Simulation summary

According to DFT-PBE, a neutral P-on-As antisite (next to 4 Al) in GaAl2PAs2 (P3m1) (24-atom cell, from the pure elements) has a defect formation enthalpy ΔHf of -0.28 eV.

According to PBE+D3(BJ), Ga on the Sn site in SnGeS4 (P3m1, No. 156) (site fraction 1/4) has a length of lattice vector a of 3.532 Å, a cell parameter along the c axis of 11.06 Å, an average distance from the dopant site to its 6 nearest neighbors of 2.468 Å and a ΔV/V (per-atom volumes) of -4.791 %.

According to DFT-PBEsol, hcp Mg (P63/mmc, No. 194) has a c-axis resistivity scaling figure of merit (ρ0λ) of 8.912 10⁻¹⁶ Ω m².

According to DFT-PBEsol, CdMgAlGa3O8 (R3m, No. 160) has an average volume per atom of 10.7 Å3/atom.

At the DFT-PBE level, the (100) surface plane of WMoN (I-4m2, No. 119) (t_film = 4.2 Å) shows a work function of 4.02 eV.

According to MACE-MPA-0+D3(BJ) (machine-learned potential), Se5S (C2) (remark: doubtful: it relaxed to a cell whose proportions differ from the given one's by over 8%) has an average volume per atom of 28.3 Å3/atom.

At the DFT-PBE level, SnGe3HfSiN8 (Pm, No. 6) shows a Si–neighbour distance averaged over the 4 closest atoms of 1.788 Å and a Hf–neighbour distance averaged over the 4 closest atoms of 2.002 Å.

Experiment gives SiO2 (amorphous) an ionisation energy of 9.4 eV. At the DFT-HSE06 level, the (001) surface of alpha-cristobalite SiO2 (P41212) (5.3 Å film) shows an ionization potential (IP) of 8.92 eV.

According to rev-vdW-DF2, Fe2PAsSe6 (Cm) has a length of lattice vector a of 6.238 Å, a unit cell dimension b of 10.81 Å, a mass density of 5.578 g/cm3, an average nearest-neighbor distance of 2.326 Å, a lattice angle β of the conventional cell of 109.5 deg and an average interlayer distance d of 6.103 Å.

At the DFT-PBE level, the (010) surface plane of B27 FeB (t_film = 5.9 Å) shows a surface energy of 3.10 J/m2.

According to rVV10, a neutral Se-on-Sn antisite (next to 6 Se) in SnMoS2Se2 (P3m1) (36-atom cell, from the pure elements) has a defect formation enthalpy ΔHf of 0.08 eV.

According to DFT-r2SCAN, the (11-20) surface of wurtzite MgSe (P63mc) (10.5 Å film) has an ionization potential (IP) of 6.59 eV.

At the rigid-ion Morse (force field) level, the (001) surface plane of scheelite-type ZrSiO4 (t_film = 5.3 Å) shows a surface energy of 1.68 J/m2.

At the PET-OMAD-S (machine-learned potential) level, the (11-20) surface of InAlNSb (R3m) (3.9 Å film) shows a surface energy of 0.32 J/m2.

At the DFT-r2SCAN level, a neutral H interstitial defect in Cs2AgBiF6 (Fm-3m, No. 225) (30-atom supercell) shows a greatest distance moved by any host atom of 2.158 Å.

According to DFT-PBEsol, the (100) surface plane of PdNiGe2 (Pmn21, No. 31) (t_film = 5.3 Å) has a work function of 4.47 eV.

According to DFT-PBE, the (11-20) surface plane of SrCaO2 (P-6m2, No. 187) (t_film = 3.4 Å) has an ionization potential (IP) of 1.72 eV.

At the PBE+D3(BJ) level, a sheet of TaTe2 (P63mc) (4 layers) shows an average nearest-neighbor distance of 2.788 Å, a thickness between the outermost atoms of 23.67 Å and an average interlayer distance d of 6.652 Å.

Measurements on HfTe2 (P-3m1) find a = 3.951, c = 6.659 Å (CdI2 type). At the PBE+D3(BJ) level, HfTe2 (P-3m1, No. 164) shows a length of lattice vector a of 3.878 Å, a cell parameter along the c axis of 6.544 Å, a mass density of 8.449 g/cm3, an average nearest-neighbor distance of 2.869 Å and an average interlayer distance d of 6.544 Å.

According to DFT-PBEsol, the (110) surface plane of FeCo2Pt (Pmmm, No. 47) (t_film = 8.4 Å) has a surface energy of 2.14 J/m2.

According to DFT-r2SCAN, C on the N site (next to 3 Al and 3 Sc) in Sc2YAl2N5 (R-3m, No. 166) (20% C substitution) (remark: doubtful: the moment doesn't fit the electron count, so bands are partly filled on this k-mesh) has a cell spin magnetic moment of 0.710 Bohr magnetons and a maximum site-projected spin moment of 0.329 Bohr magnetons.

At the WC level, a neutral Sr vacancy in Sr2Co2O5 (P4/mmm) (36-atom cell, from the pure elements) (remark: doubtful: it includes the strain energy of another functional's geometry) shows a defect formation enthalpy ΔHf of 7.35 eV.

According to DFT-PBE, Ti substituting for Sc in YScInN3 (I4mm) (1 in 5) has a substitution energy E_sub of 1.05 eV.

At the vdW-DF-C09 level, a neutral Ti monovacancy in ZrTiS4 (P-3m1, No. 164) (24-atom supercell) (remark: doubtful: the moment doesn't fit the electron count, so bands are partly filled on this k-mesh) shows a calculated ε(lowest unoccupied) − ε(highest occupied) of 0.000 eV.

At the DFT-PBEsol level, the (110) surface of Ge3Si (C2/m) (11.4 Å film, hydrogen-capped) shows an electron affinity of 3.52 eV.

At the DFT-PBE level, a neutral Sb monovacancy in alpha-Cs3Sb2Cl9 (P321, No. 150) (28-atom supercell) shows a mean radial shift ⟨Δr⟩ of the defect's first neighbours (negative if inward) of 0.076 Å and a greatest distance moved by any host atom of 1.118 Å.

At the PBE+D3 level, a 2D sheet of monoclinic InSe (C2/m, No. 12) (layer number N = 1) shows an ionization potential (IP) of 5.44 eV.

According to WC, MnP-type PdSi has a near-Fermi-level density of states (DOS, window half-width ≈ 0.2 eV) of 0.235 states/eV per atom.

According to SCAN, the (100) surface plane of B3NP2 (Imm2, No. 44) (t_film = 9.0 Å) has a calculated lowest direct band-gap energy E_dir of 1.730 eV.

At the DFT-PBEsol level, WN (P63mc) shows a near-Fermi-level density of states (DOS, window half-width ≈ 0.4 eV) of 0.680 states/eV per atom.

According to DFT-PBEsol, Li3Al2GaO6 (C2/m, No. 12) has a bulk modulus B0 of 191 GPa.

At the DFT-PBEsol level, the (010) surface plane of FeB-type LaSi (Pnma, No. 62) (t_film = 4.0 Å) shows a surface energy of 1.03 J/m2.